Computed values

formula, space group, functional, remark, heat of formation [eV/atom]
AsAuO₂Ti₄, "P6̄m2, hexagonal", r2SCAN, -, -1.60
AlInNSb, "P3m1, trigonal", vdW-DF3-opt1, doubtful: it includes the strain energy of another functional's geometry, -0.21
Ba3CaSe4, P4/mmm, PET-OMat-S (machine-learned potential), -, -1.98
Hf2VS5Te, P3m1, LDA, doubtful: it includes the strain energy of another functional's geometry, -1.23
C₁₆H₂₄Br₄CuN₂, "C2, monoclinic", r²SCAN+D3(BJ), -, -0.24
YPdAl5, P4/mmm, rVV10, -, -0.49
Lu₂O, "P3̄m1, trigonal", r2SCAN, -, -1.95
CrMnSe₄, "C2/m, monoclinic", SOGGA, doubtful: it includes the strain energy of another functional's geometry, -0.43